First-principles data

- alpha-alumina, Fe replacing Al, charge +2, spin 3/2, about C3 symmetry, nucleus: Al with 6 O at 1.82 to 2.03 Å, 2.84 Å from the atom with the most spin, mean of 3 alike: r2SCAN on HSE06 geometries ²⁷Al quadrupolar coupling constant -2.75 MHz, Voronoi spin population of the atom 0.003 electrons
- wurtzite aluminum nitride (P63mc), P replacing N, charge +1, spin 1/2, about C3v symmetry, nucleus: Al with 3 N at 1.85 Å and 1 P at 2.42 Å, 2.42 Å from the atom with the most spin: HSE06 ²⁷Al quadrupolar coupling constant 20.1 MHz, quadrupolar asymmetry parameter ηQ 0.00, Voronoi spin population of the atom 0.075 electrons, s-orbital spin population in the atom's PAW sphere -0.003 electrons, p contribution to the site's PAW-sphere spin magnetisation 0.016 electrons, integrated d spin density inside the atomic PAW sphere 0.017 electrons